Computed values

[r²SCAN] orthorhombic NbW in Cmmm, (010) face, slab thickness = 6.8 Å (remark: doubtful: it includes the strain energy of another functional's geometry): surface energy σ = 2.93 J/m²
[GGA-PBE] trigonal Ga₂NP in P3m1, (11-20) face, slab thickness = 7.0 Å (remark: doubtful: it includes the strain energy of another functional's geometry): surface energy σ = 0.33 J/m²
[GGA-PBEsol] AuInSe2 in R3m, (11-20) surface, 8.6 Å film: surface energy σ = 0.15 J/m²
[GGA-PBEsol] orthorhombic ZrTiO₄ in Pmn2₁, (100) face, slab thickness = 7.9 Å (remark: doubtful: it includes the strain energy of another functional's geometry): surface energy σ = 0.48 J/m²